With r2SCAN, we obtain for Sr2HfSnO6 (space group No. 148) a m*_DOS,e of 0.40 mₑ, a m*e along the lightest axis of 0.39 mₑ, an electron effective mass in the heaviest direction of 0.41 mₑ, a vertical energy gap from the conduction band edge to the next band up of 1.12 eV, a hole density-of-states effective mass of 9.14 mₑ and a hole effective mass in the lightest direction of 2.32 mₑ.
Calculations on CrSbO4 (space group No. 109) with r2SCAN+U yield a m*_DOS,e of 0.39 mₑ, a smallest vertical gap to the next band up among states near the conduction band edge of 1.57 eV, a m*e along the lightest axis of 0.35 mₑ, an electron effective mass in the heaviest direction of 0.42 mₑ, a vertical energy gap from the conduction band edge to the next band up of 1.70 eV and a hole density-of-states effective mass of 3.07 mₑ.
With r2SCAN+rVV10, we obtain for InBr (space group No. 141) a m*_DOS,e of 0.69 mₑ, a m*e along the lightest axis of 0.25 mₑ, an electron effective mass in the heaviest direction of 0.35 mₑ, a vertical energy gap from the conduction band edge to the next band up of 1.32 eV, a hole density-of-states effective mass of 1.46 mₑ and a hole effective mass in the lightest direction of 0.26 mₑ.
Calculations on Ag3CuBr4 (space group No. 221) with r2SCAN+rVV10 yield a m*_DOS,e of 0.23 mₑ, a m*e along the lightest axis of 0.24 mₑ, an electron effective mass in the heaviest direction of 0.24 mₑ, a vertical energy gap from the conduction band edge to the next band up of 0.58 eV, a hole density-of-states effective mass of 3.74 mₑ and a hole effective mass in the lightest direction of 1.18 mₑ.
With r2SCAN, we obtain for LaCd2SbO6 (space group No. 2) a m*_DOS,e of 0.30 mₑ, a m*e along the lightest axis of 0.30 mₑ, an electron effective mass in the heaviest direction of 0.32 mₑ, a vertical energy gap from the conduction band edge to the next band up of 2.72 eV, a hole density-of-states effective mass of 2.17 mₑ and a hole effective mass in the lightest direction of 1.03 mₑ.
Calculations on RbMn2AuAs2 (space group No. 139) with r2SCAN+rVV10 yield a m*_DOS,e of 0.33 mₑ, a m*e along the lightest axis of 0.25 mₑ, an electron effective mass in the heaviest direction of 0.72 mₑ, a vertical energy gap from the conduction band edge to the next band up of 1.28 eV, a hole density-of-states effective mass of 1.18 mₑ and a hole effective mass in the lightest direction of 0.44 mₑ.
With r2SCAN+rVV10, we obtain for GeSiAs2 (space group No. 194) a m*_DOS,e of 0.583 mₑ, a m*e along the lightest axis of 0.255 mₑ, an electron effective mass in the heaviest direction of 0.271 mₑ, a vertical energy gap from the conduction band edge to the next band up of 0.31 eV, a hole density-of-states effective mass of 0.372 mₑ and a hole effective mass in the lightest direction of 0.108 mₑ.
With r2SCAN, we obtain for rhombohedral K2Sn2O3 (space group R-3m) a m*_DOS,e of 0.85 mₑ, a m*e along the lightest axis of 0.43 mₑ, an electron effective mass in the heaviest direction of 0.63 mₑ, a vertical energy gap from the conduction band edge to the next band up of 0.00 eV, a hole density-of-states effective mass of 0.25 mₑ and a hole effective mass in the lightest direction of 0.21 mₑ.
Calculations on Cd2ZnTeO6 (space group No. 146) with r2SCAN+rVV10 yield a m*_DOS,e of 0.23 mₑ, a m*e along the lightest axis of 0.23 mₑ, an electron effective mass in the heaviest direction of 0.24 mₑ, a vertical energy gap from the conduction band edge to the next band up of 4.22 eV, a hole density-of-states effective mass of 6.94 mₑ and a hole effective mass in the lightest direction of 3.82 mₑ.
Calculations on BiHgI5 (space group No. 85) with r2SCAN+rVV10 yield a m*_DOS,e of 0.65 mₑ, a m*e along the lightest axis of 0.10 mₑ, an electron effective mass in the heaviest direction of 1.73 mₑ, a vertical energy gap from the conduction band edge to the next band up of 0.39 eV, a hole density-of-states effective mass of 3.34 mₑ and a hole effective mass in the lightest direction of 1.23 mₑ.
Calculations on K2HgO2 (space group No. 139) with r2SCAN+rVV10 yield a m*_DOS,e of 3.44 mₑ, a m*e along the lightest axis of 0.66 mₑ, an electron effective mass in the heaviest direction of 13.29 mₑ, a vertical energy gap from the conduction band edge to the next band up of 2.10 eV, a hole density-of-states effective mass of 7.68 mₑ and a hole effective mass in the lightest direction of 2.91 mₑ.
With r2SCAN, we obtain for InOCl (space group No. 59) a m*_DOS,e of 0.35 mₑ, a m*e along the lightest axis of 0.30 mₑ, an electron effective mass in the heaviest direction of 0.44 mₑ, a vertical energy gap from the conduction band edge to the next band up of 2.71 eV, a hole density-of-states effective mass of 6.17 mₑ and a hole effective mass in the lightest direction of 0.76 mₑ.